Calculated properties

HSE06 hybrid DFT gives orthorhombic Hg2ZnTe3(0 1 0) [Imm2] (13.8 Å thick) an ionisation energy of 5.40 eV.
DFT (PBEsol) predicts that trigonal Al6SbP2As3(10-10) [P31m] (6.0 Å thick) has an ionisation energy of 5.38 eV.
DFT (PBE) gives trigonal InAlPSb(11-20) [P3m1] (8.5 Å thick) an ionisation energy of 4.88 eV.
DFT-LDA predicts that chalcopyrite CdGeAs2(1 1 0) (4.2 Å thick) has an ionisation energy of 5.52 eV.
DFT (PBE) predicts that rhombohedral ordered Sc0.5In0.5N(11-20) [R-3m] (9.8 Å thick) has an ionisation energy of 4.20 eV.
DFT (PBE) gives trigonal TlGaPAs(11-20) [P3m1] (10.2 Å thick) an ionisation energy of 4.85 eV.
DFT (PBEsol) predicts that the (11-20) surface of wurtzite GaP [P63mc] (5.8 Å film) has an ionisation energy of 5.70 eV. When GaP (F-43m) is measured, the ionisation energy is 6.01 eV.
DFT (PBE) gives orthorhombic BiSeCl(0 0 1) [Pnma] (7.8 Å thick) an ionisation energy of 6.06 eV.
LAK gives a film, in (11-20) orientation, of MgTe (about 9 Å thick, with sulfur in place of the outermost tellurium) an ionisation energy of 6.40 eV.
r2SCAN+D3(BJ) predicts that a 2D form of monoclinic In6Te2Se3S [Cm] (layer number N = 1) has an ionisation energy of 6.04 eV.
HSE06@PBE gives zinc-blende GaN(1 1 0) (6.4 Å thick) an ionisation energy of 6.65 eV. As measured, GaN (P63mc) has an ionisation energy of 7.5 eV (p-type; sum of electron affinity and band gap).
DFT-LDA predicts that monoclinic ordered Cs0.5Na1.5O(1 0 0) [C2/m] (20.1 Å thick) has an ionisation energy of 2.68 eV.